Cu4Cd2TiSnSe4Te4 (Amm2) | GGA-PBEsol | E$_{mix}$ (ref. Cu$_2$CdSnSe$_2$Te$_2$ and Cu$_2$CdTiSe$_2$Te$_2$, both Fmm2) 2.609 meV per atom